Calculated properties

single Pt adatom on Pt(111) with 1/4 ML of adsorbed Cl / DFT (PBEsol) (remark: the adatom is metastable, as it's lower once it enters or rearranges the surface; the clean slab's structure differs between functionals; the added element's arrangement is assumed) / distance to the nearest Cl atom (at its lowest site): 2.24 Å / height above the clean surface's outermost atom (at its lowest site): 0.41 Å / Bader charge (at its lowest site): 0.25 e / magnitude of its Hirshfeld spin moment (at its lowest site): 0.00 μB
a single Co adatom on Rh(111) with a quarter monolayer of Cl / DFT (PBEsol) (remark: the added element's arrangement is assumed) / distance to the nearest Cl atom (at the easiest hop's saddle): 2.14 Å / height above the clean surface's outermost atom (at the easiest hop's saddle): 0.01 Å / Bader charge (at the easiest hop's saddle): 0.53 e / magnitude of its Hirshfeld spin moment (at the easiest hop's saddle): 1.75 μB